We ran DFT (LDA) on intermetallic ScZrIr2 in No. 123 and found that its DOS within ~0.4 eV of EF is 0.627 states/eV per atom. When a Cd-on-Cu substitution in copper germanium telluride (Cu2GeTe3) in No. 44 (doped with 10% cadmium) is calculated with DFT-r2SCAN, the DOS within ~0.4 eV of EF is 0.198 states/eV per atom. When a Cd-on-Co substitution in titanium cobalt silicide (TiCoSi) in No. 189 (1-in-9 replacement) is calculated with TM, the DOS within ~0.4 eV of EF is 0.687 states/eV per atom. We ran DFT-HSE06 on intermetallic LaPt4Zn2Al in No. 166 and found that its DOS within ~0.4 eV of EF is 0.374 states/eV per atom. We ran DFT-r2SCAN on a neutral Nb antisite on the W site (next to 4 Mo, 2 Nb and 2 W) in intermetallic Nb3W3Mo2 in No. 71 (32-atom supercell) and found that its DOS within ~0.4 eV of EF is 0.537 states/eV per atom. When intermetallic NbMoAg2Al4 in No. 25 is calculated with DFT-r2SCAN, the DOS within ~0.4 eV of EF is 0.634 states/eV per atom. We ran DFT-PBEsol on a neutral Ba monovacancy in intermetallic BaCa2LaNi in No. 123 (30-atom supercell) and found that its DOS within ~0.4 eV of EF is 1.005 states/eV per atom. When an I-on-Te substitution in TiHf3Se6Te2 in No. 10 (1-in-4 replacement) is calculated with DFT (LDA), the DOS within ~0.4 eV of EF is 0.378 states/eV per atom. We ran DFT-HSE06 on manganese aluminum boride (Mn3AlB4) in No. 47 and found that its DOS within ~0.4 eV of EF is 0.284 states/eV per atom, its spin polarisation in the vicinity of the Fermi level is -45.92 % and its maximum local spin moment is 2.718 Bohr magnetons. We ran DFT-PBEsol on a neutral Nb monovacancy (site 2 of 4) in intermetallic Nb6WIr in No. 38 (32-atom supercell) and found that its DOS within ~0.4 eV of EF is 0.722 states/eV per atom. When Hf substituting for Ca (14-fold site) in SrCa8Mg4 in C2/m (1 in 16) is calculated with DFT-PBEsol, the DOS within ~0.4 eV of EF is 1.128 states/eV per atom. We ran r2SCAN+SOC on a B-on-N substitution in In2V4CN in No. 164 (1-in-4 replacement) and found that its DOS within ~0.4 eV of EF is 0.706 states/eV per atom. We ran DFT (LDA) on a neutral La self-interstitial in La8Ge5Sb in No. 82 (28-atom supercell) and found that its DOS within ~0.4 eV of EF is 0.674 states/eV per atom. We ran DFT-PBEsol on In substituting for Rh in Ca3CoRhO6 in R-3c (1 in 4) (remark: doubtful: the run may have ended in a false, metastable or unconverged electronic or spin state) and found that its DOS within ~0.4 eV of EF is 0.411 states/eV per atom and its spin polarisation in the vicinity of the Fermi level is -64.77 %. We ran DFT-PBEsol on a neutral N monovacancy (site 2 of 3) in Zr2Hf4C3N3 in No. 25 (24-atom supercell) and found that its DOS within ~0.4 eV of EF is 0.260 states/eV per atom. We ran DFT-r2SCAN on Al16WMoTa2Ti4 in No. 6 (remark: doubtful: the cells may differ in a second way, such as a distortion that only some of them made, so their differences needn't come from the stated change) and found that its DOS within ~0.4 eV of EF is 0.475 states/eV per atom and its mixing energy relative to Ti2TaMoAl8 and Ti2TaWAl8 in the Amm2 structure is -1.161 meV/atom. When a neutral C monovacancy in VTi2CN2 in No. 107 (30-atom supercell) is calculated with DFT-r2SCAN, the DOS within ~0.4 eV of EF is 0.447 states/eV per atom. When tantalum vanadium nitride (TaVN) in No. 156 is calculated with DFT-PBEsol, the DOS within ~0.4 eV of EF is 0.504 states/eV per atom. When B substituting for P in CePdP in P63/mmc (1 in 8) is calculated with DFT-HSE06, the DOS within ~0.4 eV of EF is 0.180 states/eV per atom, the spin polarisation in the vicinity of the Fermi level is 9.24 %, the M_tot per cell is 7.033 Bohr magnetons and the maximum local spin moment is 0.970 Bohr magnetons. When a Ta-on-Au substitution in beta-AuTi3 in No. 223 (1-in-8 replacement) is calculated with SCAN+rVV10, the DOS within ~0.4 eV of EF is 1.139 states/eV per atom. When a La-on-Ba substitution in intermetallic BaAg2Sn2 in No. 139 (1-in-5 replacement) is calculated with r2SCAN+SOC, the DOS within ~0.4 eV of EF is 0.358 states/eV per atom. We ran vdW-DF-C09 on intermetallic AgCu3Al6 in No. 156 and found that its DOS within ~0.4 eV of EF is 0.279 states/eV per atom. When In substituting for Bi in Ba3ScBi2O9 in P-3m1 (1 in 4) is calculated with SCAN (remark: doubtful: the average over energy may be far from the value at the Fermi level itself, and can even change the other way), the DOS within ~0.4 eV of EF is 0.170 states/eV per atom. When an Er-on-Ti substitution in C54 titanium disilicide (1-in-12 replacement) is calculated with DFT-r2SCAN, the DOS within ~0.4 eV of EF is 0.375 states/eV per atom, the spin polarisation in the vicinity of the Fermi level is -1.50 %, the M_tot per cell is 3.028 Bohr magnetons and the maximum local spin moment is 3.001 Bohr magnetons.